β-MgAgSb [P4/nmm], geometry optimized at the r²SCAN level | LAK + Boltzmann transport with a constant relaxation time (remark: the same calculation in r2SCAN missed its lab check on Hall coefficients for a constant mean free path) | ordinary Hall effect (OHE) coefficient in a weak a-axis magnetic field at 295 K (negative for electrons): 8.39 ×10⁻¹⁰ m³/C | ordinary part of the weak-field Hall coefficient at 295 K for H//c (R_H < 0 if electron-like): 2.59 ×10⁻¹⁰ m³/C | ordinary ⟨R_H⟩ (295 K, B → 0, orientation average): 6.46 ×10⁻¹⁰ m³/C